| compound | symmetry | case | method | remark | result |
|---|---|---|---|---|---|
| Hf3Ag | P4/mmm, tetragonal | - | PBEsol | - | incompressibility 120 GPa |
| Ni4MnGe3 | Im-3m, cubic | - | PET-OMat-S (machine-learned potential) | not the ground state | Voigt–Reuss–Hill shear modulus 31.81 GPa; E_Hill 88.78 GPa; elastic tensor component C11 160.1 GPa; elastic tensor component C12 132.4 GPa; elastic tensor component C44 54.84 GPa; Poisson's ratio (Hill) 0.396 |
| La2YGe | P4/mmm | - | HSE12+SOC | - | calculated electronic band gap 0.00 eV |
| Cd3Sn | Pm-3m | - | r²SCAN | - | incompressibility 52 GPa |
| Cu5SbTe2 | I4/mmm, tetragonal | on the lattice of Ni5SbTe2 | rVV10 | - | ⟨dNN⟩ 2.630 Å; mean first-shell distance at the Cu site 2.705 Å |
| Ti3MoAl4 | C2, monoclinic | - | r2SCAN+SOC | doubtful: it includes the strain energy of another functional's geometry | E_form -0.32 eV atom⁻¹ |
| Lu4Se5S | Pm | - | r²SCAN | - | atomic volume 27.0 A^3/atom |
| Br2ICl | C2/m, monoclinic | +3% biaxial strain in the (001) plane | rVV10 | doubtful: it relaxed to a cell whose proportions differ from the given one's by over 8%; without LO-TO splitting | top zone-centre optical mode 238 cm⁻¹ |